Calculated properties

trigonal ScInN2 (space group P3m1), (11-20) facet, 5.3 Å film | r2SCAN | calculated minimum direct band gap: 1.433 eV
orthorhombic Sn2S3Se (space group Pmc2_1), 2D slab, 1 layer | HSE06@PBE | calculated minimum direct band gap: 1.854 eV
1T-SnSe2 | HSEsol | calculated minimum direct band gap: 1.486 eV [experiment: smallest direct gap 1.97 eV (CdI2 type, single crystal, 77 K, allowed direct transitions, optical absorption edge)]
TiSiO4 (space group Cmmm), (100) surface, 15.7 Å film | PW91 | calculated minimum direct band gap: 0.937 eV